| Crystal | Space group | System | Functional | Remark | Result |
|---|---|---|---|---|---|
| MgF₂(110) facet | - | reaction Mg* + PMe3(g) → Mg(PMe3)* at a top Mg atom (originally bonded to 5 F), 1.58 nm² cell | ωB97M-V//r2SCAN+rVV10 | not checked against measurements | reaction energy of the ligand's uptake -1.36 eV |
| gaseous MoSCl | - | name: chlorosulfidomolybdenum | ωB97X-D3(BJ) | - | ZPVE 0.066 eV |
| Ga-Zn-O in the amorphous phase (Ga:Zn at. ratio 1:1) | - | Ga atom (with a share of the trapped electrons; neighbours O at 1.83, 1.90 and 1.95 Å; nearest metal Ga at 2.38 Å; 2.29 Å from the defect) at an O vacancy holding one H (charge -1; as H on metal; the missing O was bonded to 3 Ga; nearest metals Ga at 1.8 Å, Ga at 1.9 Å, Ga at 2.3 Å, Zn at 3.1 Å and Zn at 3.2 Å) | r2SCAN | such values missed their lab check; a learned potential made the glass; metals trap two of the electrons, and in HSE06 such forms are almost never as stable as charge +1 | ⁷¹Ga quadrupolar coupling constant C_Q 28.9 MHz; electric field gradient asymmetry parameter 0.42 |
| Ag (silver) | Fm-3m, no. 225 | atomic S_ads on the (111) face, unreconstructed, with the A step (close-packed, with a square microfacet), on the vicinal (557) surface with terraces 14.1 Å wide, one S per 8.6 Å of step, with S in the terrace's middle, in an hcp hollow, bonded to 3 Ag of the terrace | PBEsol | converged only to about 0.04 eV | work-function shift Δφ with respect to the clean surface 0.25 eV |
| O vacancy with added 2 H near the interface of HfO2/SiO2 on Si0.75Ge0.25(001) strained to Si | - | 0.1 Å into the amorphous SiO2 from interface 1, the upper (001) face of Si0.75Ge0.25 against SiO2 | r2SCAN | one site in one model; not checked against measurements | reaction energy ΔE of passivation by atom exchange with H₂ molecules, for a Fermi level in the middle of the Si₀.₇₅Ge₀.₂₅ band gap (ΔE < 0 if exothermic) -0.14 eV |
| wurtzite Al₀.₆₇Sc₀.₃₃N co-doped with Zn (2.08% of cation sites) and Si (2.08% of cation sites) | - | stress-free, one quasi-random Al30Sc16SiZnN48 cell, single domain | PBEsol | not checked against measurements | elastic stiffness coefficient c11 (Voigt notation) 294 GPa; elastic stiffness coefficient c12 (Voigt notation) 147 GPa; elastic stiffness coefficient c13 (Voigt notation) 132 GPa; elastic stiffness coefficient c33 (Voigt notation) 187 GPa; elastic stiffness coefficient c44 (Voigt notation) 94 GPa |
| ligand-loss step on Al/Ir-terminated IrAl(110) (Ir(CH₃C(CH₂)CH₃)(CO)₃* → Ir(CO)₃* + CH₃C(CH₂)CH₃*) | - | - | rev-vdW-DF2 | this method puts whole depositions too far uphill | reaction energy for separately adsorbed reactants and products -0.53 eV |
| a-Si₃N₄ surface model with 4.3 NH₂ sites and 4.3 NH sites per nm² | - | etch step (*N)2(*NH)SiF + HF(g) + H2O(g) → (*N)(*NH)SiF2 + *NH + H2O(g) (HF breaking the Si-N back bond (to *N), with H2O as the proton's relay), at the Si that starts bonded to F at 1.61, N at 1.70, N at 1.78 and N at 1.82 Å, whose 1.78 Å bond breaks, 1.16 nm² cell | transition-state theory on r2SCAN+rVV10 | this method missed its lab check on barriers; a lower path may exist; its edge-sharing tetrahedra may be unusually reactive; one patch of a glass that a learned potential made; one site of one small amorphous model; the surface is metastable, as it has a lower form | log base 10 of the per-second reaction rate constant of the adsorbed species at 25 °C -12.3; log base 10 of the per-second reaction rate constant of the adsorbed species at 250 °C -2.1; log base 10 of the per-second reaction rate constant of the adsorbed species at 600 °C 3.3 |